Task: estimate the r2SCAN+D3(BJ) result for V2S5 (Pmmn).
Answer: electron effective mass m* 1.31 m_e

Q: What does PET-OMAD-S (machine-learned potential) give for BaPd2 (P6/mmm)?
A: The atomic volume is 25.3 Å³ per atom.

Q: What does MS-PBEl give for K2TlNbO4 (I-42m)?
A: The E_form is -1.94 eV atom⁻¹.

Q: What does PET-OMAD-S (machine-learned potential) give for La3Pd4Ga4 (Immm) (remark: doubtful: it relaxed to a cell whose proportions differ from the given one's by over 8%; without LO-TO splitting)?
A: The highest-frequency Γ mode without LO–TO splitting is 208 cm⁻¹.

Task: estimate the PET-OMat-S (machine-learned potential) result for TaMoSi2C4 (P3m1).
Answer: K0 199 GPa

Q: What does PBEsol give for Mg2Sn3O8 (C2/m) (cell parameters taken from Mg2Ru3O8)?
A: The K0 is 221 GPa.

Q: What does HSE06 give for Ir3Co2 (Cmmm)?
A: The calculated E_gap is 0.00 eV.

Q: What does HSE06 give for Li4CuBr5 (R3m) (under uniaxial strain of +2% in the [11-20] direction, other dimensions fixed)?
A: The calculated lowest direct bandgap is 3.311 eV, the strain energy per atom is 1.104 meV/atom and the uniaxial normal stress (compression negative) is 0.767 GPa.